First-principles data

- MgSr2S3 (P-3m1), neutral Sr vacancy, supercell size: 24 atoms, reference: pure elements: r²SCAN defect formation energy 7.8 eV
- W2Sc2C3 (C2/m): PET-OMAD-S (machine-learned potential) energy of formation -0.5 eV/atom
- Ni2SrGe (P63/mmc), neutral interstitial Sr, supercell size: 32 atoms, reference: pure elements: OFR2 (remark: doubtful: it includes the strain energy of another functional's geometry) defect formation energy 3.0 eV
- TaTi3C (C2/m), neutral Ti vacancy (13-fold site), 30-atom host supercell: r²SCAN density of states within about 0.4 eV of the Fermi level 0.873 states/eV per atom
- CuIr2Sc3 (P4/mmm), neutral Sc antisite on the Ir site, 24-atom host supercell: r²SCAN mean outward shift of the defect site's first shell of neighbours 0.099 Å, largest shift of a host atom 0.220 Å
- Ta2HfN (P4/nmm), Zr dopant on a Hf site, 1 out of 8: r²SCAN substitution energy -0.2 eV
- Ba3ScIr2O9 (P-3m1), Y substituting for Ba (site 1 of 2), 1 in 6: r²SCAN (remark: doubtful: the result may have an error that comes from the set-up or the analysis) mean distance from the doped site to its 12 nearest neighbours 2.786 Å
- AgZn5 (P-62m), neutral Zn vacancy (next to 2 Ag and 10 Zn), 36-atom cell: GGA-PBEsol density of states within about 0.4 eV of the Fermi level 0.200 states/eV per atom
- Cu3ScY2 (P4/mmm), neutral Sc vacancy, 24-atom host supercell: OFR2 density of states within about 0.4 eV of the Fermi level 0.750 states/eV per atom
- LaRh2P2 (Cmme): optB88-vdW density of states within about 0.4 eV of the Fermi level 0.523 states/eV per atom
- SnIn4Ag15 (P4/mmm), neutral In vacancy (site 2 of 2), supercell size: 40 atoms, reference: pure elements: GGA-PBEsol defect formation energy 1.1 eV
- Hg2Cd3MgTe6 (P3m1), neutral Te vacancy (next to 4 Hg), 36-atom host supercell: r²SCAN theoretical widest gap near the Fermi level 0.475 eV, theoretical gap between filled and empty levels 0.475 eV
- TaHf2SSe5 (P3m1), neutral S antisite on the Se site (site 5 of 5), supercell size: 36 atoms, reference: pure elements: SevenNet-0 (machine-learned potential) (remark: doubtful: it includes the strain energy of another functional's geometry) defect formation energy -0.4 eV
- AgTiF6 (P-1), neutral Cu interstitial defect, supercell size: 32 atoms, reference: pure elements: GGA-PBEsol (remark: doubtful) defect formation energy -1.7 eV
- ZrTe, Br substituting for Te in a sheet, 1 in 18: LDA (remark: doubtful: it includes the strain energy of another functional's geometry) substitution energy 0.1 eV
- breyite (CaSiO3) (P-1), Bi dopant on a Ca site (site 1 of 3), 1 out of 6: r²SCAN+D3(BJ)-ATM net spin moment of the cell 1 μB, largest spin moment on one atom 0.243 μB
- LaO (I-43m): r²SCAN density of states within about 0.2 eV of the Fermi level 0.687 states/eV per atom
- Nb5Te4 (I4/m), Cd substituting for Nb (12-fold site), 1 in 15: optB88-vdW (remark: doubtful: it includes the strain energy of another functional's geometry) substitution energy 2.2 eV
- Nb4C5 (I4/m): mBEEF density of states within about 0.4 eV of the Fermi level 0.376 states/eV per atom
- Hg2MgTe3 (Imm2), Zn dopant on a Mg site, 1 out of 5: PET-OMAD-S (machine-learned potential) substitution energy 0.8 eV
- SrZn2GeSi (I4mm), (100) surface, 6.5 Å film: N12 (remark: doubtful) density of states within about 0.2 eV of the Fermi level 0.474 states/eV per atom
- Ga3PdSc2 (P63/mmc), neutral H interstitial defect, supercell size: 36 atoms, reference: pure elements: GGA-PBEsol defect formation energy 0.2 eV
- SrBa2Si3O9 (R-3m): SevenNet-l3i5+D3(BJ) (machine-learned potential) bulk modulus 135 GPa
- Cu5PtCo2 (Cmmm), Mn dopant on a Co site (next to 2 Co and 10 Cu), 1 out of 8: r²SCAN density of states within about 0.4 eV of the Fermi level 0.499 states/eV per atom, spin polarisation near the Fermi level -44.06 %, net spin moment of the cell 18.45 μB, largest spin moment on one atom 4.004 μB